{"formula": "rhombohedral Y4RhIr2", "sg": "R-3m", "case": "(0001) face, terminated by Y over Ir", "xc": "r2SCAN meta-GGA", "outer atoms move out from slab middle (Y) [Å]": -0.05}
{"formula": "ZnTa2N4", "sg": "Fd-3m", "case": "(111) surface, ending in half a plane of Ta over Zn", "xc": "r2SCAN meta-GGA", "outer atoms move out from slab middle (Ta) [Å]": -0.19}
{"formula": "Ta12O29", "sg": "C2/m", "case": "(20-1) surface, ending in O (out of TaO) over Ta (out of TaO2), 2 O (out of TaO2), Ta (out of TaO) and 2 O", "xc": "r2SCAN meta-GGA", "outer atoms move out from slab middle (O) [Å]": -0.04}
{"formula": "tetragonal Rb3Mn2Cl7", "sg": "I4/mmm", "case": "(112) face, terminated by half a layer of Cl over Cl, Rb, half a layer of Cl and Mn", "xc": "r²SCAN+U+rVV10", "outer atoms move out from slab middle (Cl) [Å]": -0.17}
{"formula": "ScAuAl4Ge2", "sg": "R-3m", "case": "(10-14) surface, ending in Al over Al and Ge", "xc": "r2SCAN meta-GGA", "outer atoms move out from slab middle (Al) [Å]": -0.22}
{"formula": "cubic Y6In2O", "sg": "Fm-3m", "case": "(111) face, terminated by half a layer of O over Y3In", "xc": "r2SCAN meta-GGA", "outer atoms move out from slab middle (O) [Å]": -0.52}
{"formula": "monoclinic Hg2SnS2Br2", "sg": "P2_1/c", "case": "(100) face, terminated by Br over SnS", "xc": "r²SCAN+rVV10", "outer atoms move out from slab middle (Br) [Å]": 0.06}
{"formula": "monoclinic boron disulfide (BS2)", "sg": "P2_1/c", "case": "(100) face, terminated by S over 2 S", "xc": "r²SCAN+rVV10", "outer atoms move out from slab middle (S) [Å]": 0.00}
{"formula": "VO2", "sg": "Pca21", "case": "(110) surface, ending in O over V", "xc": "r²SCAN+U", "outer atoms move out from slab middle (O) [Å]": 0.25}
{"formula": "C40 titanium disilicide", "case": "(10-10) face, terminated by half a layer of Ti over 2 Si", "xc": "r2SCAN meta-GGA", "outer atoms move out from slab middle (Ti) [Å]": -0.24}
{"formula": "Co3Si", "sg": "P63/mmc", "case": "(10-10) surface, ending in CoSi over 2 Co", "xc": "r2SCAN meta-GGA", "outer atoms move out from slab middle (Si) [Å]": -0.09, "outer atoms move out from slab middle (Co) [Å]": -0.18}
{"formula": "tetragonal Zr2TiZn3", "sg": "P4/mmm", "case": "(101) face, terminated by Zn over Zr", "xc": "r2SCAN meta-GGA", "outer atoms move out from slab middle (Zn) [Å]": 0.06}
{"formula": "orthorhombic KAuS5", "sg": "Ibam", "case": "(010) face, terminated by S over 2 S and AuS2", "xc": "r2SCAN meta-GGA", "outer atoms move out from slab middle (S) [Å]": -0.04}
{"formula": "monoclinic dilithium cuprate (Li2CuO2)", "sg": "C2/m", "case": "(20-1) face, terminated by Li over O", "xc": "r2SCAN meta-GGA", "outer atoms move out from slab middle (Li) [Å]": -0.16}
{"formula": "monoclinic Sr7Ru4O19", "sg": "C2/m", "case": "(001) face, terminated by Sr over O", "xc": "r2SCAN meta-GGA", "outer atoms move out from slab middle (Sr) [Å]": -0.27}
{"formula": "smithsonite (ZnCO3)", "sg": "R-3c", "case": "(10-14) surface, ending in O over ZnCO", "xc": "r2SCAN meta-GGA", "outer atoms move out from slab middle (O) [Å]": -0.03}
{"formula": "La3SbO3", "sg": "C2/m", "case": "(100) surface, ending in O over La2Sb", "xc": "r2SCAN meta-GGA", "outer atoms move out from slab middle (O) [Å]": -0.14}
{"formula": "monoclinic RbAg3Te2", "sg": "C2/m", "case": "(010) face, terminated by RbAg3Te2 over RbAg3Te2", "xc": "r²SCAN+rVV10", "outer atoms move out from slab middle (Rb) [Å]": 0.03}
{"formula": "monoclinic BaMnFeF7", "sg": "P2_1/c", "case": "(011) face, terminated by F over F, half a layer of F and BaFeF", "xc": "r²SCAN+U", "outer atoms move out from slab middle (F) [Å]": -0.18}
{"formula": "monoclinic barium tetrafluoroborate (Ba(BF4)2)", "sg": "C2/m", "case": "(100) face, terminated by F over B", "xc": "r2SCAN meta-GGA", "outer atoms move out from slab middle (F) [Å]": -0.02}
{"formula": "LaNiSb", "sg": "P63/mmc", "case": "(10-10) surface, ending in half a plane of La over NiSb", "xc": "r2SCAN meta-GGA", "outer atoms move out from slab middle (La) [Å]": -0.14}
{"formula": "skippenite (Bi2TeSe2)", "case": "(0001) face, terminated by Se over Bi", "xc": "r²SCAN+rVV10", "outer atoms move out from slab middle (Se) [Å]": -0.01}
{"formula": "monoclinic divanadium pentoxide (V2O5)", "sg": "C2/m", "case": "(311) face, terminated by half a layer of O over V, half a layer of O and O", "xc": "r²SCAN+rVV10", "outer atoms move out from slab middle (O) [Å]": 0.12}
{"formula": "tetragonal Ca2SnGe2", "sg": "P4/mbm", "case": "(100) face, terminated by Ca over Ge", "xc": "r2SCAN meta-GGA", "outer atoms move out from slab middle (Ca) [Å]": -0.31}